DFT results

Calculations on the band of the Hf-O stretch of OH bonded to Hf (the higher in wavenumber of 2 such; one mode per cell) at the reacting site before the step Hf-O-H* + SiMe3(NMe2) → Hf-O-SiMe3* + HNMe2 (earlier: HfCl4 binds at O-H and loses Cl as HCl, then H2O replaces the grafted group's Cl with OH, releasing HCl (three times)) on α-cristobalite SiO₂(101) slab bearing 4.9 single silanols (≡Si-OH) per square nanometer of surface (1.6 nm² cell) with rev-vdW-DF2 yield a mean length of the stretching bonds of 1.928 Å. With r2SCAN+rVV10, we obtain for the band of the Si-N stretch of NH2 bonded to Si (mixed with the motion of the slab's own bonds; 4 modes per cell) at the reacting site before the step N-H* + HfCl4 → N-HfCl3* + HCl on β-Si₃N₄(0001) with 6.0 NH₂/nm² and 6.0 NH/nm² (1.5 nm² cell) a mean length of the stretching bonds of 1.728 Å and a Cartesian force constant between the bond's two atoms (along the bond) of 20.2 eV/Å².